| Formula | System | Method | Remark | Result |
|---|---|---|---|---|
| CaTiO$_3$ (perovskite, 8 f.u. cell, 2 La in place of Ca, 2 Al in place of Ti) | P1, one SQS, σ$_{ij}$ = 0 | r2SCAN+rVV10 | not checked against measurements | mean bond distance around Al 1.912 angstrom; shortest Al bond length 1.884 angstrom; ECN of Al 6; Δr$_{max}$(Al) from the ideal site 0.03 angstrom; Δr$_{max}$(O) from the ideal site 0.49 angstrom |
| slab of AlN(0001) passivated with NH$_2$ on ¾ of its uppermost Al atoms and NH$_3$ on the remaining ¼, after one-for-one replacement of NH$_2$ by F to a coverage of 6.0 F/nm² | removal of one surface atom as AlF3(g), simulation cell with a 1.00 nm² cross-section parallel to the surface | r2SCAN+rVV10 | not checked against measurements; an upper bound; the polar slab has an unscreened field | energy of removal at the most favourable site found, using surface ligands where any are needed 8.59 eV |
| TiSi(210) surface reaction SiBrCl$_3$* → SiBrCl$_2$* + Cl* (Si-terminated slab, cell edges b < c < a) | - | optB88-vdW//rev-vdW-DF2 | the same calculation in rev-vdW-DF2 missed its lab check | forward activation barrier from the adsorbed reactant 0.40 eV; transition-state energy relative to the gas-phase reactant -0.37 eV |
| gas-phase reaction cyclo[C(CHCH2)CHCHCHCHCH] → cyclo[C(CCH2)CHCHCHCHCH] + H | - | ωB97M-V//PBE0-D3(BJ) | - | Δ$_r$H(298 K) 426.3 kJ/mol |
| amorphous HfO2 with 6.7 OH per nm² | F atom (bonded to Si) of intact adsorbed SiF4, coverage 0.84 per nm² | r2SCAN ΔSCF on r2SCAN+rVV10 geometries | not checked against measurements; one small patch, and a learned potential made the glass | F 1s BE shift (reference: F attached to Si in SiF$_4$ vapor) -4.73 eV; ΔBE_initial(F 1s) vs. F bonded to Si in SiF$_4$(g) -3.34 eV; screening contribution to the F 1s binding energy shift with respect to F bound to Si in gaseous SiF$_4$ -1.39 eV |
| Ru(C2H5)Cp(CO)2 adsorbed on Ru(10-15) | - | r2SCAN+rVV10//rev-vdW-DF2 | the same calculation in rev-vdW-DF2 missed its lab check on binding energies | adsorption Gibbs free energy ΔG$_{ads}$(T, p) at T = 200 °C and p = 10 Pa, harmonic approximation -2.58 eV; adsorption Gibbs free energy ΔG$_{ads}$(T, p) at T = 300 °C and p = 10 Pa, harmonic approximation -2.26 eV; adsorption Gibbs free energy ΔG$_{ads}$(T, p) at T = 400 °C and p = 10 Pa, harmonic approximation -1.95 eV |
| amorphous InGaZnO_x (In/Ga/Zn molar ratio 1/3/2) | O atom (bonded to 1 In and 2 Ga; 2.97 Å from the defect) at an O vacancy holding two H (charge +2; as one H on metal and a hydroxyl; the missing O was bonded to 2 In, 1 Ga and 1 Zn; nearest metals Ga at 1.7 Å, In at 2.2 Å, Zn at 2.6 Å, In at 2.7 Å and Ga at 3.7 Å) | LAK on r2SCAN geometries | such values missed their lab check; a learned potential made the glass | ¹⁷O C_Q 3.77 MHz |
| TiN(111), with a full layer of O in the places of the next N, and H on one O in three | surface Ti atom (bonded to 3 O and 3 N; 1.1 Å below the surface's top heavy atom; one of 12 alike) | r2SCAN on r2SCAN+rVV10 geometries | an idealized termination | net Bader charge of the titanium atom in the ground state 1.96 e; Bader charge of Ti with the core hole (hole charge included) 1.58 e |
| gaseous GeH | name: germylidyne radical | PBE0-D3(BJ)//ωB97X-D3(BJ) | not checked against measurements | vertical ionization energy 7.83 eV; adiabatic ionization energy 7.84 eV; electron affinity at the fixed neutral geometry 1.20 eV; adiabatic electron affinity (AEA) 1.22 eV; vertical detachment energy (VDE) of the anion 1.21 eV |
| InGaZnO$_4$ (amorphous, low density, 5.53 g/cm³) | O atom (bonded to 1 In, 1 Ga and 1 Zn; 3.86 Å from the defect) at interstitial H (charge -1; as a hydroxyl; nearest metals Zn at 2.3 Å, Zn at 2.4 Å, Ga at 3.0 Å, In at 3.0 Å and Zn at 3.0 Å) | HSE06 on r2SCAN geometries | such values missed their lab check; a learned potential made the glass; metals trap two of the electrons, and in HSE06 such forms are almost never as stable as charge +1; includes a lasting rearrangement of the glass | ¹⁷O C_Q 5.95 MHz |
| vacuum-separated ZrO$_2$ (011) slab containing 8 cation planes and constructed from the non-centrosymmetric orthorhombic structure (space group Pca2_1) | polar direction c, N-for-O substitution on the positive side and F-for-O on the negative side, each at 1 per 38 Å² | one-shot HSE06 on r2SCAN+rVV10 orbitals and geometries | not checked against measurements; the k-mesh can miss a band edge | IE (positive polar face) 6.79 eV; VBM depth below the vacuum level of the negative polar face 6.81 eV; electron affinity (positive polarization face) 1.79 eV; electron affinity of the negative polar surface 1.82 eV; calculated band gap (counting any surface states) 4.99 eV |
| C$_4$H$_6$NO$_4$⁻ in water | singlet, protonated at amine N; ligand, in any protonation state: L-aspartate | B3LYP-D4/C-PCM with no outer waters | - | highest harmonic vibrational frequency 3511 cm⁻¹ |
| OSFO2⁻ formation from gaseous FSO3H by electron-induced ion-pair dissociation with loss of H⁺ | parent molecule: fluorosulfonic acid | PBE0-D3(BJ)//ωB97X-D3(BJ) | not checked against measurements | thermochemical threshold at 0 K 13.09 eV |
| GaN(0001) with H background coverage around the reaction site | reaction Al(CH3)3(g) + NH2* → NH(Al(CH3)2)* + CH4(g) (exchange with a surface group; the two bonds swap partners) at a surface Ga atom, θ_H = 0.75 ML, neighbouring Ga site occupied by H, cell area 1.05 nm² | ωB97M-V//r2SCAN+rVV10 | not checked against measurements; other bonds change too; the surface rearranged as it relaxed | barrier height with respect to the start of the path 2.01 eV; TS energy vs. separated reactants -0.43 eV; reverse activation barrier measured from the adsorbed final state 1.60 eV |
| dissociation of GeCl$_4$⁻ into GeCl$_3$ and Cl⁻ in the gas phase | - | ωB97M-V//ωB97X-D3(BJ) | not checked against measurements | dissociation energy (T = 0 K) 2.11 eV |
| the gas-phase ion-pair formation e⁻ + Ni(C2H4) → Ni⁻ + C2H4⁺ + e⁻ | - | PBE0-D3(BJ)//ωB97X-D3(BJ) | not checked against measurements | thermochemical threshold at 0 K 10.24 eV |